Computed values

Compound, Symmetry, Case, Method, Remark, "Activation energy for Sc-vacancy-mediated diffusion at equilibrium under Sc-rich conditions, referenced to the most stable site [eV]", "Q (V_Sc mechanism, equilibrium, Al-rich, from the most stable site) [eV]"
ScAl, No. 221, "Bi solute, chemical potentials bounded by the elemental phases or spontaneous vacancy formation, competing compounds not considered", PBEsol on r2SCAN geometries, the same calculation in r2SCAN missed its lab check; may not be converged with the cell's size; this route is in doubt, 4.44, 1.64